DFT results

With r2SCAN meta-GGA, we obtain for HfRuBr$_{6}$ (P$\bar{3}$1m, #162) a computed band gap of 1.77 eV.
Calculations on Mn3Ge (Pm-3n) with HSE06 hybrid DFT yield a computed band gap of 0.00 eV. In experiments on Mn3Ge (phase not stated), the band gap is 0 eV (a metal, no gap).
Calculations on Zn4SbP3I4 (Cm) with HSE06+D3(BJ) yield a computed band gap of 0.60 eV.
With LAK, we obtain for Ba$_{2}$AgGa$_{2}$O$_{6}$ (C2/m, #12) a computed band gap of 0.00 eV.
With SCAN, we obtain for GaAlPAs (Cm, #8) a computed band gap of 1.72 eV.
Calculations on In$_{2}$B$_{2}$PAs$_{3}$ (Cm, #8) (+1.5% biaxial strain parallel to (010), zero out-of-plane strain) with HSE06 hybrid DFT yield a computed band gap of 0.44 eV.
With BEEF-vdW, we obtain for CeCu2La3O8 (Amm2, no. 38) (at 2 GPa) a computed band gap of 0.00 eV.
Calculations on Ta$_{2}$WMo$_{6}$ (C2/m, #12) (uniaxial strain ε = +1% along [001]) with r2SCAN meta-GGA yield a computed band gap of 0.00 eV.
Calculations on BiSbO$_{2}$Se (Cmmm, #65) (-2.25% biaxial strain parallel to (001), zero out-of-plane strain) with mBJ yield a computed band gap of 0.24 eV.
Calculations on SrCuTeO$_{6}$ (P$\bar{3}$1c, #163) (under biaxial strain of +1.6% in the (0001) plane) with DFT (PBEsol) yield a computed band gap of 0.00 eV.
With mBEEF, we obtain for Zr2Ir2Al3Ga (Cm) (+2% biaxial strain in the (010) plane) a computed band gap of 0.00 eV.
Calculations on Cd$_{2}$PbSe$_{2}$Te (P3m1, #156) (in the Cd$_{2}$HgSe$_{2}$Te lattice) with HSE06 hybrid DFT yield a computed band gap of 1.17 eV.
With GW (G0W0 from PBEsol), we obtain for BaAl$_{2}$Sn$_{2}$O$_{8}$ (P$\bar{3}$, #147) a computed band gap of 4.97 eV.
Calculations on Cs$_{3}$RbRhO$_{4}$ (Cm, #8) with M08-HX yield a computed band gap of 5.11 eV.
Calculations on CoNiCu (P3m1, #156) (external pressure of 8 GPa) with PBEsol+DMFT yield a computed band gap of 0.00 eV.
Calculations on Zn$_{2}$SbTi$_{3}$O$_{8}$ (R$\bar{3}$m, #166) (in the Zn$_{2}$SbNi$_{3}$O$_{8}$ lattice) with HSE06 hybrid DFT yield a computed band gap of 0.00 eV.
With HSE06 hybrid DFT, we obtain for YAsO$_{4}$ (yttrium arsenate) (P2$_{1}$/c, #14) a computed band gap of 3.96 eV.
Calculations on Tl$_{2}$Ni$_{3}$Se$_{4}$ (Fmmm, #69) (shear strain of +1.2% between the [010] and [100] directions) with HSE12 yield a computed band gap of 1.24 eV.
With GW (G0W0 from r²SCAN), we obtain for ordered NaSe$_{0.5}$S$_{0.5}$ (P6$_{3}$mc, #186) (under biaxial strain of -0.8% in the (10$\bar{1}$0) plane) a computed band gap of 2.75 eV.
Calculations on Ga$_{6}$AsBi$_{5}$ (C222, #21) with DFT (PBEsol) yield a computed band gap of 0.00 eV.
With r2SCAN meta-GGA, we obtain for ZrAgGa (P$\bar{6}$2m, #189) a computed band gap of 0.00 eV.
Calculations on In$_{2}$Ga$_{2}$PSb$_{3}$ (P3m1, #156) (external pressure of 6 GPa) with r2SCAN meta-GGA yield a computed band gap of 0.00 eV.
Calculations on MoNi$_{2}$Ag (P4/mmm, #123) with LAK yield a computed band gap of 0.00 eV.
With HSE06 hybrid DFT, we obtain for Ti$_{2}$Pd$_{2}$AlSb (Ama2, #40) (external pressure of 2.5 GPa) a computed band gap of 0.97 eV.